Simulation summary

(010)-oriented HfPdSi surface in Pnma, 7.7 Å film
functional: DFT-PBEsol
surface formation energy: 2.55 J/m2

(101̄0)-oriented ZrTa₂C₃ surface in P3̄m1, 8.3 Å film
functional: MACE-MPA-0 (machine-learned potential)
surface formation energy: 3.37 J/m2

(110)-oriented NaCl surface, 9.9 Å film
functional: PBE+D4
remark: doubtful: it includes the strain energy of another functional's geometry
surface formation energy: 0.42 J/m2
measured: NaCl (Fm-3m): surface energy = 0.3 J/m² (in air, splitting)

(112̄0)-oriented SbAs surface in R3m, 6.1 Å film
functional: AM05
surface formation energy: 0.50 J/m2

(101̄0)-oriented L11 NiCu surface, 5.0 Å film
functional: PET-OMat-S (machine-learned potential)
surface formation energy: 2.07 J/m2

(101̄0)-oriented δ-AuSn surface, 11.5 Å film
functional: r2SCAN+D3(BJ)-ATM
remark: doubtful: it includes the strain energy of another functional's geometry
surface formation energy: 0.76 J/m2

(110)-oriented Li₂SiO₃ surface in Cmc2₁, 9.3 Å film
functional: DFT-PBEsol
surface formation energy: 0.98 J/m2

(112̄0)-oriented TaNbCN surface in R3m, 6.3 Å film
functional: DFT-PBE
surface formation energy: 2.70 J/m2